Simulation summary

LiSe2 (space group Pa-3, #205)
functional: r2SCAN meta-GGA
mean atomic volume: 21.8 Å³/atom